Calculated properties

In₅P₂AsNSb in Cm, #8 / PET-OMat-S (machine-learned potential) / bulk modulus B_0: 55 GPa
Zn₂HgBeMg₂Te₆ in C2, #5, strained +2.25% in shear between [100] and [010] / PBEsol / E(ε) − E(0): 1.041 meV atom⁻¹ / shear stress: 0.503 GPa
Mg₂BaP₂O₈ in R3̄, #148 / r²SCAN+D3(BJ)-ATM / calculated E_g^dir: 6.477 eV
intermetallic TaNbCo₄Al₆ in I4/mmm, #139 / PBEsol / elastic constant C33: 251.9 GPa / elastic constant C44: 140.2 GPa / polycrystalline Poisson's ratio ν (Hill average): 0.256 / longitudinal sound speed in the polycrystalline material: 6.650 km/s / polycrystalline transverse sound velocity: 3.807 km/s / Debye temperature (elastic): 536.7 K